Q: What does r2SCAN+U give for CsLiUCl₆ [No. 149]?
A: The spontaneous magnetization is 0.074 T.

Task: estimate the r²SCAN result for TlHP₂O₇ [No. 14].
Answer: shortest H–O distance 0.98 Å, shortest P–O distance 1.50 Å and shortest Tl–O distance 2.19 Å